First-principles data

Calculations on holes in langasite-type Ba3Ga2Ge4O14 with r2SCAN with spin–orbit coupling (remark: The holes are so heavy that they may hop rather than move in bands, which the calculation assumes) yield a 300 K Seebeck coefficient when doped to 1e+18 carriers per cubic centimeter of 744 μV/K, a 300 K Seebeck coefficient when doped to 1e+19 carriers per cubic centimeter of 546 μV/K, a 300 K Seebeck coefficient when doped to 1e+20 carriers per cubic centimeter of 349 μV/K and a 300 K Seebeck coefficient when doped to 1e+21 carriers per cubic centimeter of 162 μV/K.